Q: What does r2SCAN give for monoclinic Sr3Rh2Ga4 (C2/m)?
A: The mean Bader atomic volume of strontium is 20.2 Å³, the mean Bader atomic volume of rhodium is 25.6 Å³ and the mean Bader atomic volume of gallium is 25.4 Å³.

Task: estimate the r2SCAN result for tetragonal Ni4Cu3Si (I4/mmm).
Answer: width of the hyperbolic region 0.00 eV and ⟨ε_2^inter⟩ (800–2500 nm) 35

Q: What does r2SCAN give for tetragonal MgNi5Ga2 (I4/mmm)?
A: The unscreened Drude ħω_p is 5.00 eV, the lowest of the three principal unscreened plasma energies is 4.11 eV, the lowest plasmon energy is 16.11 eV, the localised surface plasmon Q factor (−ε_1/ε_2) for 633 nm light is 0.35, the solar absorptance at zero transmittance is 39 % and the T_vis of a 10 nm film is 32 %.

Task: estimate the r2SCAN result for rhombohedral Bi2ZnPdO6 (R3).
Answer: m_e* (DOS) 1.5 m0, N_c at 300 K 4.5e+19 cm⁻³, energy separation between the two lowest conduction bands 1.30 eV, hole effective mass 2.4 m0, hole DOS mass m_dh 3.5 m0 and valence band effective density of states N_v at 300 K 1.6e+20 cm⁻³